AgScO2 (I41/amd) / LDA (remark: doubtful: the gap is so narrow that the bands may be inverted) / directionally averaged hole effective mass (harmonic mean): 1.232 m_0